Calculated properties

r2SCAN on HSE06 geometries run on monoclinic zirconium oxide (P21/c), point defect Te_O, charge -1, spin 1/2, on the O site with 3 Zr at a mean 2.09 Å, about C1 symmetry, nucleus: Zr with 7 O at 2.04 to 2.39 Å and 1 Te at 3.41 Å, 4.12 Å from the atom with the most spin (remark: not checked against measurements) finished: C_Q(⁹¹Zr) = 31.5 MHz